Calculated properties

solution-phase reaction SiF(SiH3)3 + NH2OH → SiF(ONH2)(SiH3)2 + SiH4 (solvent: water), non-ionized species at 1 mol·L⁻¹ in pure water, solvent not modeled explicitly; ωB97M-V/SMD//B3LYP-D4 (remark: checked against only a few measurements); Gibbs free energy change for the reaction at 25 °C -92.7 kJ mol⁻¹; ΔE_elec of reaction -89.6 kJ mol⁻¹
solution-phase reaction HF + SiH3(NH2) → SiH2F(NH2) + H2 (solvent: water), non-ionized species at 1 mol·L⁻¹ in pure water, solvent not modeled explicitly; DLPNO-CCSD(T)/CBS//B3LYP-D4 plus ωB97M-V/SMD solvation (remark: checked against only a few measurements; the continuum hydrates HF too weakly); Gibbs free energy change for the reaction at 25 °C -120.0 kJ mol⁻¹
aqueous reaction H6F2O4Si4 (SMILES F[Si]1(F)O[SiH2]O[SiH2]O[SiH2]O1) + H3PO4 → SiF2(OP(O)(OH)2)(OSiH2OSiH2OSiH2OH), non-ionized species at 1 mol·L⁻¹ in pure water, solvent not modeled explicitly; ωB97M-V/SMD//B3LYP-D4 (remark: checked against only a few measurements); Gibbs free energy change for the reaction at 25 °C 35.2 kJ mol⁻¹; ΔE_elec of reaction -21.5 kJ mol⁻¹
the aqueous reaction H2O + SiF(OH)2(GeH3) → SiF(OH)3 + GeH4, undissociated molecules at 1 mol/L in pure water, no explicit solvent; DLPNO-CCSD(T)/CBS//B3LYP-D4 plus ωB97M-V/SMD solvation (remark: checked against only a few measurements); Gibbs free energy change for the reaction at 25 °C -108.3 kJ mol⁻¹
reaction between H2O and Sc(OH)2(NHScCl2(H2O))(H2O) in water yielding Sc(OH)2(NH2)(H2O) and ScCl2(OH)(H2O), non-ionized species at 1 mol·L⁻¹ in pure water, solvent not modeled explicitly; LC-ωPBE-D3(BJ)/SMD//B3LYP-D4 (remark: checked against only a few measurements); Gibbs free energy change for the reaction at 25 °C -44.5 kJ mol⁻¹
the aqueous reaction H2O + Sn(OH)3(NHSnF3) → Sn(OH)3(NH2) + SnF3(OH), undissociated molecules at 1 mol/L in pure water, no explicit solvent; ωB97M-V/SMD//B3LYP-D4 (remark: checked against only a few measurements); Gibbs free energy change for the reaction at 25 °C -7.0 kJ mol⁻¹; ΔE_elec of reaction 14.8 kJ mol⁻¹
solution-phase reaction Br2 + Zn(OH)(SH)(H2O)2 → SHBr + ZnBr(OH)(H2O)2 (solvent: water), non-ionized species at 1 mol·L⁻¹ in pure water, solvent not modeled explicitly; DLPNO-CCSD(T)/CBS//B3LYP-D4 plus ωB97M-V/SMD solvation (remark: checked against only a few measurements); Gibbs free energy change for the reaction at 25 °C -95.5 kJ mol⁻¹
reaction H2O2 + Sn(OH)3(OSnF(OH)2) → SnF(OH)2(OOH) + Sn(OH)4 in aqueous solution, non-ionized species at 1 mol·L⁻¹ in pure water, solvent not modeled explicitly; r²SCAN-D4/SMD//B3LYP-D4 (remark: checked against only a few measurements); Gibbs free energy change for the reaction at 25 °C 13.8 kJ mol⁻¹
solution-phase reaction H2O2 + Hf(OH)3(NH2) → NH3 + Hf(OH)3(OOH) (solvent: water), non-ionized species at 1 mol·L⁻¹ in pure water, solvent not modeled explicitly; PBE0-D3(BJ)/SMD//B3LYP-D4 (remark: checked against only a few measurements); Gibbs free energy change for the reaction at 25 °C -67.5 kJ mol⁻¹
the aqueous reaction HCl + Sn(OH)(CH3)2(OSn(OH)2(CH3)) → SnCl(OH)(CH3)2 + Sn(OH)3(CH3), undissociated molecules at 1 mol/L in pure water, no explicit solvent; LC-ωPBE-D3(BJ)/SMD//B3LYP-D4 (remark: checked against only a few measurements); Gibbs free energy change for the reaction at 25 °C -75.3 kJ mol⁻¹
reaction H3PO4 + Ge(OH)2(OGeH3)2 → P(O)(OH)2(OGe(OH)2(OGeH3)) + GeH3(OH) in aqueous solution, non-ionized species at 1 mol·L⁻¹ in pure water, solvent not modeled explicitly; ωB97M-V/C-PCM//B3LYP-D4 (remark: checked against only a few measurements); Gibbs free energy change for the reaction at 25 °C 4.4 kJ mol⁻¹
solution-phase reaction H2O2 + SiF(OH)(GeH3)2 → H2O + SiF(OH)(GeH3)(OGeH3) (solvent: water), non-ionized species at 1 mol·L⁻¹ in pure water, solvent not modeled explicitly; DLPNO-CCSD(T)/CBS//B3LYP-D4 plus ωB97M-V/SMD solvation (remark: checked against only a few measurements); Gibbs free energy change for the reaction at 25 °C -482.1 kJ mol⁻¹
aqueous reaction HF + H16Ge10O (SMILES [OH][Ge]12[GeH2][GeH]3[GeH2][GeH]([GeH2][GeH]([GeH2]3)[GeH2]1)[GeH2]2) → H17FGe10O (SMILES [OH][Ge]1([F])[GeH2][GeH]2[GeH2][GeH]([GeH3])[GeH2][GeH]([GeH2]2)[GeH2]1), non-ionized species at 1 mol·L⁻¹ in pure water, solvent not modeled explicitly; ωB97M-V/C-PCM//B3LYP-D4 (remark: checked against only a few measurements); Gibbs free energy change for the reaction at 25 °C -5.6 kJ mol⁻¹
solution-phase reaction HF + SiF3(CH2NH2) → CH3(NH2) + SiF4 (solvent: water), non-ionized species at 1 mol·L⁻¹ in pure water, solvent not modeled explicitly; PBE0-D3(BJ)/SMD//B3LYP-D4 (remark: checked against only a few measurements; the continuum hydrates HF too weakly); Gibbs free energy change for the reaction at 25 °C -110.4 kJ mol⁻¹
solution-phase reaction H2O2 + GeF(OH)2(GeH3) → H2O + GeF(OH)2(OGeH3) (solvent: water), non-ionized species at 1 mol·L⁻¹ in pure water, solvent not modeled explicitly; r²SCAN-D4/SMD//B3LYP-D4 (remark: checked against only a few measurements); Gibbs free energy change for the reaction at 25 °C -348.1 kJ mol⁻¹
aqueous reaction [BF3(OSiH3)]⁻ + H2O → [BF3(OH)]⁻ + SiH3(OH), non-ionized species at 1 mol·L⁻¹ in pure water, solvent not modeled explicitly; DLPNO-CCSD(T)/CBS//B3LYP-D4 plus ωB97M-V/SMD solvation (remark: checked against only a few measurements); Gibbs free energy change for the reaction at 25 °C 3.3 kJ mol⁻¹